First-principles data

Within r²SCAN, Cs2SICl3Br2 in Fmm2 is found to have a formation energy per atom of -1.11 eV/atom. GaCl3 in P-1 was studied in HSE06+D3, where its calculated smallest valence-to-conduction band gap at the same k-point equals 5.834 eV. Pb4GeTe5 in I4/mmm was studied in GFN1-xTB (tight binding) (remark: without LO-TO splitting), where its top zone-centre optical mode equals 170 cm⁻¹. Ti2Hf3Sc in P-62m was studied in rev-vdW-DF2, where its formation energy per atom equals 0.03 eV/atom.